Simulation summary

formula	system	functional	remark	result
interstitial C near the interface of Al2O3 on 4H-SiC(0001)	0.5 Å into the amorphous Al2O3 from interface 2, the C face, (000-1), of 4H-SiC against Al2O3, bonded to 1 C + 3 Si at charge +2, bonded to 2 Al + 1 C + 1 Si at charge -4	HSE06	one site in one model; involves a charge that breaks a bond of the interface's own; this method missed its lab check	isotropic C-13 hyperfine coupling of the atom with the most spin (charge state -3) 89.0 MHz
interstitial O near the interface of SiO2 on 4H-SiC(1-100)	1.8 Å into the 4H-SiC from interface 2, bonded to 1 C + 1 Si at charge +2, bonded to 3 Si at charge -2	HSE06	one site in one model; this method missed its lab check	isotropic C-13 hyperfine coupling of the atom with the most spin (charge state +1) 110.4 MHz